Computed values

HISS predicts that a near-interface Si dangling bond backed by three O, SiO$_{2}$ on Si(111) (4.8 Å into the a-SiO$_{2}$ from interface 2) (remark: one site in one model; the same calculation in HSE06 missed its lab check) has a +1/0 CTL with respect to the VBM of Si of 0.15 eV.
HSE06 gives a silicon dangling bond with back bonds to two silicon atoms and one oxygen atom near the interface of HfO$_{2}$/nitrided SiO$_{2}$ on (001) silicon (depth 0.4 Å in the Si, upper (001) face against SiO$_{2}$, interface 1) (remark: one site in one model; this method failed its lab check) a +1/0 CTL with respect to the VBM of Si of 0.29 eV and a 0/-1 CTL with respect to the VBM of Si of 1.11 eV.
HISS predicts that a Si vacancy near the interface of Si4O5N2 on Si(001) (1.8 Å into the Si from interface 2, at a site bonded to 4 Si) (remark: one site in one model; a metastable level in HSE06; includes a wider rearrangement of the stack; not converged with the cell's size; the same calculation in HSE06 missed its lab check) has a +2/+1 CTL with respect to the VBM of Si of 0.05 eV and a +1/0 CTL with respect to the VBM of Si of 0.07 eV.
TASK predicts that an Si2N• center near the Si$_{3}$N$_{4}$/Si(111) interface (0.8 Å into the a-Si$_{3}$N$_{4}$ from interface 1) (remark: one site in one model; the glass itself may hold the carrier; the same calculation in HSE06 missed its lab check) has a 0/-1 CTL with respect to the VBM of Si of 0.01 eV.
HISS predicts that an O vacancy near the interface of Hf0.5Zr0.5O2/SiO2 on Si(001) (1.7 Å into the amorphous SiO2 from interface 3, the second interface of SiO2 with Hf0.5Zr0.5O2, at a site bonded to 2 Si) (remark: one site in one model; not converged with the cell's size; the same calculation in HSE06 missed its lab check) has a +2/0 CTL with respect to the VBM of Si of 0.23 eV.
TASK gives an N vacancy near the interface of Si2N2O on Si(001) (3.2 Å into the amorphous Si2N2O from interface 2, at a site bonded to 3 Si) (remark: one site in one model; the same calculation in HSE06 missed its lab check) a +1/-1 CTL with respect to the VBM of Si of 0.69 eV.
r²SCAN predicts that a V_O–F complex near the Si(001)/HfO$_{2}$ interface (0.3 Å into the amorphous HfO2 from interface 1, the upper (001) face of Si against HfO2) (remark: one site in one model; one charge is only metastable; the same calculation in HSE06 missed its lab check) has a +1/0 CTL with respect to the VBM of Si of 1.25 eV and a +1/-1 CTL with respect to the VBM of Si of 0.88 eV.
HSE06 predicts that a Ge vacancy near the pseudomorphic Si$_{0.5}$Ge$_{0.5}$/Si(001) interface (7.8 Å from interface 1 on the Si$_{0.5}$Ge$_{0.5}$ side, at a site with 2 Ge and 2 Si nearest neighbours) (remark: one site in one model; a nearby site is lower; a lower state of another sort isn't counted; this method missed its lab check) has a -1/-2 CTL with respect to the VBM of Si of 0.98 eV and an energy from the -1/-2 defect level up to the conduction band minimum of silicon of 0.15 eV.